Simulation summary

Calculations on the aqueous cleavage of the Si-O bond of Si(OH)3-OCH3 (a cluster model of deposited SiO2) by water (associative route in pure H₂O, 3 explicit waters in addition to the reactants) with ωB97M-V/SMD//B3LYP-D4 (remark: this method missed its lab check) yield a G(product complex) − G(separated reactants) at 25 °C of 9.6 kJ mol⁻¹.

With ωB97M-V/C-PCM//B3LYP-D4, we obtain for the Si-N cleavage reaction in the SiN_x wet etch by aqueous HF (model cluster Si(OH)2F-NHSiH3) (3 additional explicit water molecules, 1 M etchant, associative mechanism) (remark: this method missed its lab check) a G(product complex) − G(separated reactants) at 25 °C of -39.4 kJ mol⁻¹.

With PBE0-D3(BJ)/SMD//B3LYP-D4, we obtain for the aqueous cleavage of the Si-C bond of SiF3-CH3 (a cluster model of a low-k organosilicate) by NH2O⁻ (3 further explicit waters, etchant at 1 mol/L, associative path) (remark: this method missed its lab check) a G(product complex) − G(separated reactants) at 25 °C of -129.8 kJ mol⁻¹.

With ωB97M-V/SMD//B3LYP-D4, we obtain for the combined attack of HF and H3O⁺ on a SiF3-OSiF3 cluster representing SiO2 with Si–O bond rupture in aqueous medium (1 M pre-complexed etchant, +3 explicit H2O, associative route) (remark: this method missed its lab check) a G(product complex) − G(separated reactants) at 25 °C of 30.0 kJ mol⁻¹.

With PBE0-D3(BJ)/SMD//B3LYP-D4, we obtain for Si–N bond rupture in the Si(NHSiH3)(OSiH3)(OH)-NHSiH3 cluster model of silicon oxynitride on acid hydrolysis by H3O⁺ in aqueous medium (3 additional explicit water molecules, 1 M etchant, associative mechanism) (remark: this method missed its lab check) a G(product complex) − G(separated reactants) at 25 °C of -27.2 kJ mol⁻¹.

With r²SCAN-D4/SMD//B3LYP-D4, we obtain for aqueous-phase scission of the gallium–arsenic bond in Ga(OH)2(H2O)-AsH2 (a molecular model for GaAs) by HF (3 additional explicit waters, etchant concentration 1 mol/L, via initial coordination of the entering group to the metal) (remark: this method missed its lab check; includes the metal's uptake of water; the metal may hold too few waters) a G(product complex) − G(separated reactants) at 25 °C of -17.1 kJ mol⁻¹.

With ωB97M-V/SMD//B3LYP-D4, we obtain for the aqueous cleavage of the In-O bond of In(OH)2(H2O)-OSi(OH)3 (a cluster model of a silicate of In) by HF (3 further explicit waters, etchant at 1 mol/L, a path on which the metal first binds the new group) (remark: this method missed its lab check; includes the metal's uptake of water; the metal may hold too few waters; forms with a further bridge, which can be much lower, were left out) a G(product complex) − G(separated reactants) at 25 °C of -35.0 kJ mol⁻¹.

With DLPNO-CCSD(T)/CBS//B3LYP-D4 plus ωB97M-V/SMD solvation, we obtain for the aqueous cleavage of the Si-O bond of Si(OH)3-OSiH3 (a cluster model of SiO2) by HF with H3O⁺ (3 further explicit waters, etchant at 1 mol/L, its parts already together, associative path) (remark: this method missed its lab check) a G(product complex) − G(separated reactants) at 25 °C of 9.5 kJ mol⁻¹.

Calculations on the Si(NH2)2(OH)-NHSiH3 + H3O⁺ acid hydrolysis reaction in water (Si–N cleavage, silicon nitride cluster model) (no further explicit waters, etchant at 1 mol/L, associative path) with LC-ωPBE-D3(BJ)/SMD//B3LYP-D4 (remark: this method missed its lab check; with so few waters the separated reactants lie too high, so the etchant seems too reactive) yield a G(product complex) − G(separated reactants) at 25 °C of -115.8 kJ mol⁻¹.

Calculations on the water-induced splitting of the Si–N linkage of Si(NHSiH3)F2-NHSiH3 (a molecular model of silicon nitride) in aqueous media (associative route in pure H₂O, 3 explicit waters in addition to the reactants) with r²SCAN-D4/SMD//B3LYP-D4 (remark: this method missed its lab check) yield a G(product complex) − G(separated reactants) at 25 °C of -31.1 kJ mol⁻¹.

With LC-ωPBE-D3(BJ)/SMD//B3LYP-D4, we obtain for the combined attack of HF and H3O⁺ on a Si(OH)F2-OSiH3 cluster representing SiO2 with Si–O bond rupture in aqueous medium (1 M pre-complexed etchant, +3 explicit H2O, associative route) (remark: this method missed its lab check) a G(product complex) − G(separated reactants) at 25 °C of 31.8 kJ mol⁻¹.

Calculations on the aqueous cleavage of the Si-O bond of Si(OSiH3)(OH)F-OSiH3 (a cluster model of SiO2) by water (3 further explicit waters, in pure water, associative path) with ωB97M-V/SMD//B3LYP-D4 (remark: this method missed its lab check) yield a G(product complex) − G(separated reactants) at 25 °C of 20.7 kJ mol⁻¹.

With ωB97M-V/C-PCM//B3LYP-D4, we obtain for aqueous-phase scission of the aluminum–antimony bond in Al(OH)2(H2O)-SbH2 (a molecular model for AlSb) by HCl (route starting with metal binding of the new group, in 1 M pre-associated etchant with 3 extra explicit solvent waters) (remark: this method missed its lab check; includes the metal's uptake of water; the metal may hold too few waters) a G(product complex) − G(separated reactants) at 25 °C of -89.1 kJ mol⁻¹.

Calculations on Si(OSiH3)3-GeH3 + OH⁻(aq) (Si–Ge cleavage, cluster model of SiGe under native oxide) (3 additional explicit water molecules, 1 M etchant, associative mechanism) with ωB97M-V/C-PCM//B3LYP-D4 (remark: this method missed its lab check) yield a G(product complex) − G(separated reactants) at 25 °C of -113.0 kJ mol⁻¹.

With PBE0-D3(BJ)/SMD//B3LYP-D4, we obtain for the aqueous cleavage of the Si-N bond of Si(OH)3-NH2 (a cluster model of silicon nitride) by water (6 further explicit waters, in pure water, associative path) (remark: this method missed its lab check) a G(product complex) − G(separated reactants) at 25 °C of -44.0 kJ mol⁻¹.

With PBE0-D3(BJ)/SMD//B3LYP-D4, we obtain for the Si etch reaction in which OH⁻(aq) accompanied by N(CH3)4⁺(aq) cleaves the Si-Si bond of the model cluster Si(SiH3)2(OH)-SiH3 (1 M pre-complexed etchant, +3 explicit H2O, associative route) (remark: this method missed its lab check) a G(product complex) − G(separated reactants) at 25 °C of -77.9 kJ mol⁻¹.